PET-OMat-S (machine-learned potential) predicts that Ti2Cu3Al intermetallic (Cmmm) has a formation energy of -0.14 eV/atom.

rev-vdW-DF2 gives Ta2RuNi5 (Cmmm) (remark: doubtful: it includes the strain energy of another functional's geometry) a formation energy of -0.34 eV/atom.

PBEsol predicts that WPt3CuAg intermetallic (I4/mmm) has a formation energy of -0.15 eV/atom.

PBEsol gives MnCu3Al6 intermetallic (P3m1) a formation energy of -0.19 eV/atom.

PBEsol gives BeSnSb2 (I-42d) a formation energy of 0.04 eV/atom.

BEEF-vdW predicts that Zr6GaSb2 (zirconium gallium antimonide) (P-62m) has a formation energy of -0.62 eV/atom.

PBEsol gives RuPtO4 (P21/c) a formation energy of -0.84 eV/atom.

r2SCAN+rVV10 gives ScNiSi3 (scandium nickel silicide) (Cmmm) a formation energy of -0.66 eV/atom.

r2SCAN gives Ta2NbMo9 (Immm) a formation energy of -0.11 eV/atom.

r2SCAN+SOC gives Hf2WSi2 (hafnium tungsten silicide) (P4/mbm) (remark: doubtful: it includes the strain energy of another functional's geometry) a formation energy of -0.75 eV/atom.

PBEsol gives Zr2Ir3Ni3 intermetallic (Pmmm) a formation energy of -0.58 eV/atom.

r2SCAN gives Ca4Zn2N2BiSb (I4/mmm) a formation energy of -0.85 eV/atom.

WC gives BeZnTe2 (beryllium zinc telluride) (Cm) (remark: doubtful: it includes the strain energy of another functional's geometry) a formation energy of -0.37 eV/atom.

LAK gives Sc5RuAu4 (P4/mmm) (remark: doubtful: it includes the strain energy of another functional's geometry) a formation energy of -0.76 eV/atom.

PBEsol+D3(BJ) gives wurtz-stannite CdAg2SiS4 (remark: doubtful: it includes the strain energy of another functional's geometry) a formation energy of -0.48 eV/atom.

r2SCAN predicts that LiRbH2Br4 (I222) has a formation energy of -1.17 eV/atom.